SrRuNiSi2 [I-4m2], (100) surface plane, 6.0 Å thick
functional: HISS+SOC
remark: doubtful: it includes the strain energy of another functional's geometry
surface energy γ: 1.6 J/m²